Computed values

A Zn atom (bonded to 4 O at 1.91 to 2.03 Å) in underdense amorphous InGaZnO₄ of density 5.53 g/cm³ (defect-free, melt-quenched sample 2) was studied in DFT (r2SCAN) (remark: such values missed their lab check; a learned potential made the glass), where its quadrupole coupling C_Q of ⁶⁷Zn equals 19.1 MHz and its field-gradient asymmetry η equals 0.53.